Simulation summary

PtCo3Fe4 (P4/mmm), (100) plane strained biaxially by +2% | PBEsol | mean density of states in a window of roughly ±0.2 eV centred on EF: 0.983 states/eV per atom | spin polarisation of the electronic states near the Fermi level: -68.50 % | maximum local spin moment: 2.775 Bohr magnetons | strain energy Es: 4.663 meV atom⁻¹ | average of the two in-plane principal stresses (tension taken as positive): 3.123 GPa
CdSnO2 (P4mm) | CHGNet 0.3.0+D3(BJ) (machine-learned potential) | cell volume per atom: 16 Å3/atom